Calculated properties

Q: What does r²SCAN with a full core hole give for an O atom (neighbours Ga at 1.88 Å (which has 4 O), Zn at 2.00 Å (3 O), Zn at 2.10 Å (4 O), In at 2.18 Å (5 O); 2.97 Å from the defect) at an O vacancy (charge +2; the missing O was bonded to 1 In, 1 Ga and 2 Zn; nearest metals Zn at 2.2 Å, In at 2.5 Å, Ga at 2.7 Å, Zn at 3.0 Å and In at 3.5 Å) in amorphous InGaZnO4 quenched at 3 K/ps (remark: such values missed their lab check; a learned potential made the glass; includes a lasting rearrangement of the glass)?
A: The defect-induced shift of the same atom's O K-edge onset is 0.29 eV and the centre-of-gravity shift of the O K-edge absorption spectrum with respect to the same atom in the defect-free cell is -0.04 eV.